Calculated properties

Within r2SCAN with semicore states, an O atom (bonded to 4 In at 2.09 to 2.39 Å) in a-InGaZnO<sub>4</sub> obtained at a quenching rate of 3 K ps⁻¹ (quenched structure 3, no defects) (remark: such values missed their lab check; a learned potential made the glass) is found to have an electric quadrupole coupling constant C_Q of the O-17 nucleus of 2.42 MHz.

Within PBEsol, wurtzite Al0.67Sc0.33N with Ca on 8.33% of the cation sites and Hf on 8.33% of the cation sites (stress-free, one quasi-random Al24Sc16Hf4Ca4N48 cell, single domain) (remark: the same calculation in r2SCAN+rVV10 missed its lab check; functionals disagree widely) is found to have a d33,f piezo coefficient of a clamped thin film (c-axis direction) of 31.91 pm/V.